First-principles data

Q: What does PET-MAD-S 1.6 (machine-learned potential) give for In2SbAlP3As [Pm, monoclinic] (remark: doubtful: the cell and its end members may not have kept one structure)?
A: The ΔH_mix relative to In3AlP3As (Amm2) and Sb3AlP3As (Amm2) is 83.25 meV/atom.